Within optB88-vdW//rev-vdW-DF2, adsorbed O₂ on W(110) (remark: the same calculation in rev-vdW-DF2 missed its lab check; some starts fell apart, so it may be short-lived) is found to have an adsorption energy (negative if bound) of -1.65 eV and a formation energy (against H2O(g) and H2(g)) of 3.12 eV.
Within rev-vdW-DF2//r2SCAN+rVV10, PhSH adsorbed on Si(100)-(2×1), with one Cl on each dimer atom (molecularly adsorbed at 0.85 per nm²) (remark: not checked against measurements) is found to have an adsorption energy (negative if bound) of -0.35 eV.